Within r2SCAN meta-GGA, V2Be3Ge (P6_3/mmc, hexagonal) is found to have a B_0 of 176 GPa.
Zr5RuSb3 (P63/mcm) was studied in r2SCAN meta-GGA, where its Fermi-level density of states normalized to its average on the fuller side equals 1.33 and its electronic density of states (DOS) averaged over the fuller side equals 0.71 per eV per atom.
Within DFT (PBE), Li9VAs4 (Cmm2) is found to have an average volume per atom of 16.1 A^3/atom.
CsAu5Si2P8 (Pm) was studied in r2SCAN meta-GGA, where its total magnetic moment per atom equals 0.00 Bohr magnetons per atom.